Computed values

| Compound | Space group | System | Theory | Remark | Result |
|---|---|---|---|---|---|
| BAs | - | Cl migration by the interstitial mechanism, zinc-blende, charge +1 | RPA+ on r2SCAN's orbitals | this method missed its lab check | activation energy for 3D migration 1.63 eV |
| YF3 | - | F migration by the vacancy mechanism, orthorhombic, charge +1 | r2SCAN | not checked against measurements | single-hop diffusion barrier at the shortest hop distance of 2.51 Å 0.14 eV |
| TiMo2AlC2 | P63/mmc | Al migration by the interstitial mechanism, path: the easiest | r2SCAN on a learned potential's paths | - | migration energy barrier 0.19 eV |
| zinc blende ZnSe | - | diffusion of interstitial fluorine, charge state -1 | RPA+ on HSE06's orbitals | this method missed its lab check | activation energy for 3D migration 1.29 eV |
| InP | - | V migration by the interstitial mechanism, zinc-blende, charge +3, unpaired electrons: 2 | RPA+ on HSE06's orbitals | The program warned of excitonic_instability at the lowest form or on the highest hop, so an electronic state may not be the lowest | activation energy for 3D migration 1.24 eV |
| wurtzite gallium nitride | - | diffusion of interstitial zinc, charge state +2 | r2SCAN | this method missed its lab check | barrier height for (0 0 1) in-plane migration 1.08 eV |
| HfO2 | - | Cr migration by the interstitial mechanism, polar orthorhombic, charge +3, unpaired electrons: 3 | r2SCAN | this method missed its lab check | migration barrier along [0 0 1] 3.29 eV |
| corundum alumina | - | vacancy-assisted diffusion of substitutional carbon on oxygen sites, charge state 0 | HSE06 | - | migration barrier for 3D diffusion 2.88 eV; peak energy of the highest guest-atom jump 2.88 eV |
| ordered zinc blende Si0.5Ge0.5 | - | diffusion of interstitial nickel, charge state 0 | CCSD(T) embedded in RPA+ | The region's orbitals weren't clearly set apart from the rest in both structures, so the two regions may not be alike; The program warned of embedding_orbital_count_uncertain | activation energy for 3D migration 0.24 eV |
| B2 ScMg | No. 221 | diffusion of interstitial magnesium, path: the easiest | r2SCAN on a learned potential's paths | - | migration energy barrier 0.16 eV |
| zinc blende cadmium telluride | - | diffusion of interstitial arsenic, charge state +1 | HSE06 | - | migration barrier for 3D diffusion 0.62 eV |
| zinc blende ZnS | - | diffusion of interstitial phosphorus, charge state -1 | r2SCAN | - | migration barrier for 3D diffusion 0.83 eV |
| wurtzite zinc oxide | - | diffusion of interstitial gallium, charge state +3 | HSE06 | In r2SCAN a form with the displaced host atom further from the guest, or the host further rearranged, lies up to 0.3 eV below the lowest compact form | migration energy for two-dimensional diffusion in the (0 0 1) plane 1.40 eV |
| ordered ferroelectric Hf0.5Zr0.5O2 | - | diffusion of interstitial indium, charge state +3 | HSE06 | r2SCAN's barrier changed by +0.40 eV from the smaller supercell to the larger, so it may not be converged in the cell's size; r2SCAN's value in the smaller cell, where this and the later corrections are taken, differs from the larger cell's by 0.41 eV; this method missed its lab check | migration barrier along [1 0 0] 2.29 eV |
| Si2N2O | Cmc21 | Ag migration by the interstitial mechanism, orthorhombic, charge +1 | r2SCAN | - | migration barrier along [0 0 1] 0.66 eV |
| C | - | V migration by the interstitial mechanism, diamond-cubic, charge 0, unpaired electrons: 1 | RPA+ on r2SCAN's orbitals | - | activation energy for 3D migration 2.05 eV |
| zinc blende gallium arsenide | - | diffusion of interstitial chromium, charge state +1, unpaired electrons: 5 | RPA+ on r2SCAN's orbitals | - | activation energy for 3D migration 0.48 eV |
| cuprite cuprous oxide | - | diffusion of interstitial phosphorus, charge state -1 | r2SCAN | 1 of the search's elastic bands or relaxations gave no result, which could hide a lower path; In r2SCAN the search met a form with two or more host atoms on other elements' sites, 1.6 eV under the path's top; The lowest form's or the saddle's largest moves, in the smaller cell and then in HSE06, add up to over 0.8 Å, so HSE06's value is less sure | migration barrier for 3D diffusion 1.70 eV |
| zircon-type hafnium silicate | - | diffusion of interstitial tin, charge state +4 | r2SCAN | - | migration barrier along [0 0 1] 1.38 eV; three-dimensional diffusion barrier (upper limit) 2.01 eV |
| AlAs | F-43m | Be migration by the vacancy mechanism, zinc-blende, on Al's site, paired with a vacancy of Al, charge -4 | r2SCAN | The guest and the vacancy have formal charges of one sign, so they may repel, and be kept together only by the definition | migration barrier for 3D diffusion 1.85 eV; peak energy of the highest guest-atom jump 1.85 eV |
| GaP | F-43m | V migration by the interstitial mechanism, zinc-blende, charge 0, unpaired electrons: 5 | r2SCAN | - | migration barrier for 3D diffusion 0.91 eV |
| β-gallium oxide | - | diffusion of interstitial phosphorus, charge state +5 | RPA+ on HSE06's orbitals | In r2SCAN a form with the displaced host atom further from the guest, or the host further rearranged, lies up to 0.2 eV below the lowest compact form; this method missed its lab check | migration barrier along [0 1 0] 2.39 eV |
| SiC | P63mc | B migration by the vacancy mechanism, 4H, on Si's site, paired with a vacancy of Si, charge 0, unpaired electrons: 1 | HSE06 | - | migration energy for two-dimensional diffusion in the (0 0 1) plane 7.12 eV; peak energy of the highest guest-atom jump 6.55 eV |
| zircon-type ZrSiO4 | - | vacancy-assisted diffusion of substitutional sulfur on oxygen sites, charge state +2 | r2SCAN | - | migration barrier for 3D diffusion 2.49 eV |